First-principles data

Calculations on PdAsSe in Immm (5 GPa) with PBE+D3(BJ) yield an a-axis length of 3.638 Å, a lattice constant b of 5.369 Å, a c lattice constant of 10.54 Å, a crystal density of 8.403 g/cm3, a mean NN distance of 2.620 Å and a shortest Pd nearest-neighbour distance of 2.607 Å. In experiments on PdAsSe (kalungaite, Pa-3) at ambient pressure, the density is 7.59 g/cm³ (calculated from X-ray cell, natural mineral).
Calculations on NiPtSi₂ in Pmn2₁ with PBEsol yield an a-axis length of 3.499 Å, a lattice constant b of 5.341 Å, a c lattice constant of 5.755 Å, a crystal density of 9.572 g/cm3, a mean NN distance of 2.345 Å and a shortest Si nearest-neighbour distance of 2.341 Å.
With PBE, we obtain for CuAuCsCl₃ in Ama2 (+1.6% uniaxial strain parallel to [100]) an a-axis length of 6.028 Å, a lattice constant b of 13.98 Å, a c lattice constant of 9.192 Å, a crystal density of 4.286 g/cm3, a mean NN distance of 2.551 Å and a shortest Cu nearest-neighbour distance of 2.262 Å.
With PBE, we obtain for TaVCSn in Pmm2 (10 GPa) an a-axis length of 2.926 Å, a lattice constant b of 3.002 Å, a c lattice constant of 7.400 Å, a crystal density of 9.265 g/cm3 and a mean NN distance of 2.150 Å.
With PBEsol, we obtain for Mn2CuAl in Pmmm an a-axis length of 2.679 Å, a lattice constant b of 3.547 Å, a c lattice constant of 5.215 Å, a crystal density of 6.715 g/cm3, a mean NN distance of 2.565 Å and a shortest Cu nearest-neighbour distance of 2.563 Å.
Calculations on Al₅Ir in R3̄c (+1.6% biaxial strain parallel to (0001)) with PBEsol yield an a-axis length of 4.746 Å, a c lattice constant of 27.93 Å, a crystal density of 5.982 g/cm3, a mean NN distance of 2.720 Å, a shortest Ir nearest-neighbour distance of 2.741 Å and a maximum first-shell Ir–neighbour separation r_max of 2.802 Å.
Calculations on VMo₂Ta₃C₆ in Pm (-4.5% biaxial strain parallel to (100)) with PBE yield an a-axis length of 5.637 Å, a lattice constant b of 2.968 Å, a c lattice constant of 7.245 Å, a crystal density of 11.75 g/cm3, a mean NN distance of 2.108 Å and a shortest C nearest-neighbour distance of 2.044 Å.
With r2SCAN, we obtain for Si5C3 in Pm (at 3 GPa) an a-axis length of 4.964 Å, a lattice constant b of 2.745 Å, a c lattice constant of 6.886 Å, a crystal density of 3.202 g/cm3 and a mean NN distance of 1.841 Å.
With PBE, we obtain for ordered Ta₁.₅Nb₀.₅CN in P3m1 an a-axis length of 3.268 Å, a c lattice constant of 11.81 Å, a crystal density of 10.45 g/cm3, a mean NN distance of 2.046 Å, a shortest Ta nearest-neighbour distance of 2.032 Å and a maximum first-shell Ta–neighbour separation r_max of 2.106 Å.
Calculations on cubic cuprous selenide with LDA yield an a-axis length of 5.665 Å, a crystal density of 7.529 g/cm3 and a mean NN distance of 2.453 Å. When it is measured, a = 5.84 Å (berzelianite, approximately C1 type) and the density is 6.71 g/cm³ (berzelianite, cubic, specific gravity of mineral).
Calculations on an isolated sheet of GeSb₂STe₃ with LDA yield an a-axis length of 4.068 Å, a mean NN distance of 2.834 Å and a thickness between the outermost atoms of 10.30 Å.
With rev-vdW-DF2, we obtain for MoSeTe in P3m1 (-0.75% biaxial strain parallel to (0001)) an a-axis length of 3.398 Å, a c lattice constant of 27.26 Å, a crystal density of 7.374 g/cm3, a mean NN distance of 2.622 Å, a shortest Te nearest-neighbour distance of 2.714 Å and a maximum first-shell Te–neighbour separation r_max of 2.726 Å.
Calculations on CeAgCuGe2 in I-4m2 (-0.5% biaxial strain in the (001) plane) with PBE yield an a-axis length of 4.224 Å, a c lattice constant of 10.75 Å, a crystal density of 7.908 g/cm3, a mean NN distance of 2.661 Å, a shortest Ge nearest-neighbour distance of 2.474 Å and a maximum first-shell Ge–neighbour separation r_max of 2.562 Å.
Calculations on Cs2HgBiF6 in Fm-3m (at 3 GPa) with PBEsol yield an a-axis length of 9.353 Å, a crystal density of 6.408 g/cm3 and a mean NN distance of 2.462 Å.
Calculations on AlAuMn₂ in Pmmm (-0.75% biaxial strain parallel to (001)) with PBEsol yield an a-axis length of 2.781 Å, a lattice constant b of 3.676 Å, a c lattice constant of 5.453 Å, a crystal density of 9.946 g/cm3, a mean NN distance of 2.634 Å and a shortest Au nearest-neighbour distance of 2.713 Å.
With PBE, we obtain for In₃NAs₂ in Immm an a-axis length of 3.525 Å, a lattice constant b of 5.493 Å, a c lattice constant of 12.52 Å, a crystal density of 6.964 g/cm3 and a mean NN distance of 2.572 Å.